Simulation summary

## K2Li2SSe [P4mm]
DFT-HSE06 results
theoretical widest gap near the Fermi level: 3.780 eV
theoretical gap between filled and empty levels: 3.780 eV

## AuRhO₂ [No. 194]
MACE-MPA-0 (machine-learned potential) results
lowest optical phonon at the zone centre (negative if imaginary): 52.54 cm⁻¹